Calculated properties

At the rev-vdW-DF2 level, Ta(HCl)(NH)Cl adsorbed on the N termination of epsilon-TaN(10-11) (remark: some starts fell apart, so it may be short-lived) shows a shortest Ta-N distance (adsorbate Ta, surface N) of 2.08 Å, a shortest adsorbate-surface Ta-Ta bond length of 2.77 Å, a shortest N-Ta distance (adsorbate N, surface Ta) of 2.13 Å, a maximum Ta-Cl bond length within the adsorbate of 2.66 Å, a Cl–H bond length in the adsorbate of 1.32 Å and a Ta–N bond length in the adsorbate of 2.04 Å.